[PBE+D3(BJ)] RhAsI (space group No. 156), 2D sheet, 1 layer: ⟨dNN⟩ = 2.552 angstrom, thickness d from the bottommost to the topmost atom = 2.823 angstrom, lattice parameter along the a axis = 3.781 angstrom
[DFT-PBEsol] MgAu2TiGe2 (space group No. 160), (11-20) slab, 8.6 Å film: ⟨dNN⟩ = 2.619 angstrom, height difference between the highest and lowest nuclei in the film = 6.772 angstrom, shortest interatomic distance d_min = 2.565 angstrom
[DFT-PBE] ScRu, (110) film, about 9 Å thick, with Ti for the outermost Sc: ⟨dNN⟩ = 2.611 angstrom, thickness d from the bottommost to the topmost atom = 6.559 angstrom, distance from a substituted site to the nearest host atom in the film = 2.538 angstrom
[DFT (LDA)] MgSn, slab cut parallel to the (100) plane, about 11 Å thick (on the ordered crystal's own axes), with Cd for the outermost Mg: ⟨dNN⟩ = 2.896 angstrom, thickness d from the bottommost to the topmost atom = 9.315 angstrom, distance from a substituted site to the nearest host atom in the film = 2.932 angstrom
[DFT-PBE] fcc aluminum, (111) slab, 4.7 Å film: ⟨dNN⟩ = 2.853 angstrom, height difference between the highest and lowest nuclei in the film = 2.395 angstrom, shortest interatomic distance d_min = 2.853 angstrom
[DFT-PBEsol] Co3Mn (space group No. 221), (111) slab, 3.9 Å film (remark: doubtful): ⟨dNN⟩ = 2.291 angstrom, height difference between the highest and lowest nuclei in the film = 1.893 angstrom, shortest interatomic distance d_min = 2.291 angstrom
[PBE+D3(BJ)] SnGeS2Se2 (space group No. 6), 2D sheet, 2 layers: ⟨dNN⟩ = 2.523 angstrom, thickness d from the bottommost to the topmost atom = 8.904 angstrom, mean spacing of neighbouring layers = 5.872 angstrom
[DFT-PBEsol] zirconium diselenide (space group No. 14), (100) slab, 6.4 Å film: ⟨dNN⟩ = 2.612 angstrom, height difference between the highest and lowest nuclei in the film = 3.648 angstrom, shortest interatomic distance d_min = 2.608 angstrom